HgGa2SiAs4 (I-42m) by r²SCAN+rVV10 => G-modulus 42 GPa, modulus of elasticity in tension 105 GPa
Al3Sc (No. 139) by DFT (r2SCAN) => density ρ 3.02 g cm⁻³, energy above the lowest-energy combination of other phases 53 meV/atom, cohesive energy E_c 4.13 eV per atom, density of states at the Fermi energy 0.42 per eV per atom [experimental value: Al3Sc (Pm-3m): density 3.032 g/cm³ (X-ray density)]
rutile CrO2 (P42/mnm) by DFT (r2SCAN) => ratio of the second-largest to the largest principal plasma energy 1, solar absorptivity of a planar surface 68 %, T_vis (daylight, 10 nm thick film) 76 %, LSPR quality factor −ε′/ε″ (λ = 633 nm) 0.00, reflectance at 633 nm 14 %, polarization-dependent reflectance difference (633 nm) 11 points
BiLiS2 (No. 166) by DFT (r2SCAN) => G-modulus 27 GPa, modulus of elasticity in tension 67 GPa
Bi2CsGaSb2 (No. 62) by r²SCAN+rVV10 => atomic volume 36.5 Å^3/atom
Al4O12Si3 (No. 62) by hybrid DFT (HSE06) => magnetic moment 0.00 μB/atom
CuGaLiMg (No. 216) by DFT (PBEsol) => magnetic moment 0.00 μB/atom
CdInLiP2 (No. 115) by hybrid DFT (HSE06) => assured electron complexity factor (HSE06) 0.9, assured DOS mass m_d* for electrons from HSE06 0.10 m₀, min[E_CB2(k) − E_CB1(k)] for k near the CBM (HSE06, up to 5 eV) 0.67 eV, average effective mass of the heavier carrier (HSE06) 0.40 m₀